Computed values

RaGe6N8 (Imm2)
functional: r2SCAN with spin–orbit coupling
valence-band spin-splitting energy: 3 meV
valence-band spin-splitting coefficient α: 0.06 eV Å
spin splitting of the conduction band: 9 meV

La2Pt6P3 (I41/amd)
functional: r2SCAN
DOS at the Fermi level: 0.47 per eV per atom

YSn5 (Pmmn)
functional: r2SCAN
lightness in the CIE L*a*b* color space: 89
CIELAB a*: -1
yellowness (b*): 1
CIELAB chroma: 1

RbGdNiO3 (Cmcm)
functional: r2SCAN+U
valence-band separation Ev1 − Ev2 within the VBM spin channel: 0.04 eV

BaTiSiO5 (C2/c)
functional: r2SCAN
c-axis electron effective mass: 0.78 m0
me* (⊥ bc): 21 m0
me* along b: 21 m0

Li8PbO6 (R-3)
functional: r2SCAN
m*_DOS (electrons): 0.75 m0
300 K effective density of conduction-band states NC: 1.6e+19 cm^-3
energy separation to the next conduction band: 4.60 eV
hole mass: 2.5 m0
valence band DOS mass: 10 m0
valence band effective density of states Nv at 300 K: 8e+20 cm^-3

Na5B2P3O13 (P21)
functional: r2SCAN
ΔE(VB1–VB2): 0.00 eV

AgCuZrS3 (Cmcm)
functional: r2SCAN
Cu–S nearest-neighbor distance: 2.27 Å
Zr–S nearest-neighbor distance: 2.57 Å
Ag–S nearest-neighbor distance: 2.87 Å

Ti3MoGa (Cmcm)
functional: r2SCAN
plasma energy: 2.47 eV
rms band velocity at the Fermi level: 1.92 ×10⁵ m/s
product of electrical resistivity ρ and carrier mean free path λ: 17.7 ×10⁻¹⁶ Ω m²
ħω_p,min: 2.03 eV
maximum plasma frequency: 2.72 eV
best-axis ρλ: 15.7 ×10⁻¹⁶ Ω m²

Cs2ZrI5Br (I4mm)
functional: r2SCAN+rVV10
ΔE(VB1–VB2): 0.00 eV

Ag5AlF8 (I-4)
functional: r2SCAN shifted to the HSE06 gap
refractive index n (λ → ∞): 1.66
electronic part of the relative permittivity (εel): 2.74
index of refraction n for 589 nm light: 1.70
long-wavelength birefringence: 0.001
birefringence Δn at 589 nm: 0.010
direct absorption onset at α = 1 μm⁻¹: 2.85 eV

Cs2TlUBr6 (Pmmn)
functional: r2SCAN+U
U local moment: 2.77 Bohr magnetons